DFT results

| crystal | space group | system | functional | remark | electron affinity [eV] | experiment |
|---|---|---|---|---|---|---|
| monoclinic arsenic trisulfide (As$_{2}$S$_{3}$) | P2$_{1}$/c | sheet, 1L | HSE06 hybrid DFT | - | 3.5 | - |
| zinc-blende mercury selenide(110) slab | F$\bar{4}$3m | t$_{film}$ = 13.0 Å | r2SCAN meta-GGA | - | 5.0 | - |
| orthorhombic germanium diselenide (GeSe$_{2}$) | Fdd2 | (010) surface, t$_{film}$ = 9.7 Å | DFT-LDA | - | 4.7 | - |
| monoclinic SnGe$_{2}$STe$_{2}$(010) slab | Cm | t$_{film}$ = 6.3 Å | DFT (PBE) | - | 4.2 | - |
| Al2CS | R3m | (11-20) surface, 6.9 Å film | DFT (PBEsol) | - | 3.8 | - |
| PbCaH4 | Pmn21 | (100) surface, 7.2 Å film | DFT (PBE) | - | 3.1 | - |
| monoclinic yttrium niobate (YNbO$_{4}$) | P2/c | (001) surface, t$_{film}$ = 8.0 Å | DFT-LDA | - | 3.9 | - |
| hexagonal zinc telluride(11$\bar{2}$0) slab | P6$_{3}$mc | t$_{film}$ = 10.9 Å | DFT (PBEsol) | - | 3.6 | ZnTe (cubic, F-43m): electron affinity = 3.53 eV (298 K) |
| ferroelectric orthorhombic zirconia(100) slab | - | t$_{film}$ = 7.9 Å | DFT (PBEsol) | - | 3.8 | ZrO2 (phase not stated): electron affinity = 2.07 eV |
| InBAlAs3 | Imm2 | (100) surface, 3.8 Å film | HSE06 hybrid DFT | - | 3.6 | - |
| hexagonal lanthanum oxide(0001) slab | - | t$_{film}$ = 6.0 Å | HSE06@PBE | - | 1.3 | La2O3 (P-3m1): electron affinity = 1.9 eV |
| W$_{2}$MoS$_{5}$Se | - | neutral S-on-W antisite (SW) (next to 5 S and 1 Se) in a sheet, supercell of 27 atoms | revPBE | doubtful | 4.7 | - |